Computed values

Compound & System & Functional & Remark & Result \\
\hline
adsorbed Co(CO)3(NO) on CoAl(110) (mixed Al/Co termination, H precoverage 4.4 nm⁻²) & 0.91 nm² cell & optB88-vdW//rev-vdW-DF2 & the same calculation in rev-vdW-DF2 missed its lab check on clean surfaces & E_ads (negative if bound) -2.91 eV \\
Al(C2H5)2(acetylacetonato) adsorbate on Al/Ru-terminated RuAl(110) & acac: acetylacetonate & optB88-vdW//rev-vdW-DF2 & the same calculation in rev-vdW-DF2 missed its lab check & E_ads (negative if bound) -2.41 eV; E_f (vs. Al(s), CH4(g), H2O(g), H2(g)) 3.43 eV \\